Compound & Space group & Case & Theory & Remark & ω$_{max}$(Γ) [cm⁻¹] \\
\hline
Ra$_2$SrCaBr$_8$ & C2/m & under uniaxial strain of +3% in the [010] direction & GGA-PBEsol & without LO-TO splitting & 161 \\
Nb2MoZn & P4/mmm & -1.5% uniaxial strain along [110] & r²SCAN & without LO-TO splitting & 254 \\
Sn2GeSTe2 & P3m1 & at 8 GPa & GGA-PBEsol & without LO-TO splitting & 219 \\
Hg2Mg4SeTe5 & P3m1 & - & r²SCAN & without LO-TO splitting & 300 \\